Simulation summary

compound & space group & case & theory & density of electronic states g(E) within roughly 0.4 eV on either side of the Fermi level [states/eV per atom] \\
\hline
Pb2Zr6O & P4/mnc, #128 & neutral Pb vacancy, calculated in a cell of 36 atoms & BEEF-vdW & 0.865 \\
Sc3Sb2Te & P63/mmc, #194 & Cl substituting for Te, 1 out of 6 & HSE06 & 0.358 \\
Zr3AlC2 MAX phase & P63/mmc & Sc substituting for Zr (3-fold site), 16.7% Sc & r2SCAN & 0.345 \\
Ni6SnSe2 & Cm & Ga substituting for Sn, 1 in 4 & r2SCAN & 0.677 \\